Task: estimate the detailed balance with unit sticking on optB88-vdW//rev-vdW-DF2 result for N2O adsorbed on Ni(111) (remark: the same calculation in rev-vdW-DF2 missed its lab check on binding energies).
Answer: log10 of the rate constant for desorption in s⁻¹ at 200 °C 10.1, log10 of the rate constant for desorption in s⁻¹ at 300 °C 11.2 and log10 of the rate constant for desorption in s⁻¹ at 400 °C 12.0

Task: estimate the detailed balance with unit sticking on optB88-vdW//rev-vdW-DF2 result for c-C(CH2CH3)CH2CH2CH2CH on NiSi(111) with mixed Ni/Si termination (remark: the same calculation in rev-vdW-DF2 missed its lab check on binding energies).
Answer: log10 of the rate constant for desorption in s⁻¹ at 200 °C 1.4, log10 of the rate constant for desorption in s⁻¹ at 300 °C 4.4 and log10 of the rate constant for desorption in s⁻¹ at 400 °C 6.5

Task: estimate the detailed balance with unit sticking on rev-vdW-DF2 result for Rh(C2H4)2(acac) on Rh(111) (acac: acetylacetonate) (remark: this method missed its lab check on binding energies).
Answer: log10 of the rate constant for desorption in s⁻¹ at 200 °C -6.2, log10 of the rate constant for desorption in s⁻¹ at 300 °C -1.6 and log10 of the rate constant for desorption in s⁻¹ at 400 °C 1.6

Q: What does detailed balance with unit sticking on r2SCAN+rVV10//rev-vdW-DF2 give for adsorbed Al(CH3)2Br on Mo(111) (remark: the same calculation in rev-vdW-DF2 missed its lab check on binding energies)?
A: The log10 of the rate constant for desorption in s⁻¹ at 200 °C is -22.1, the log10 of the rate constant for desorption in s⁻¹ at 300 °C is -15.0 and the log10 of the rate constant for desorption in s⁻¹ at 400 °C is -10.1.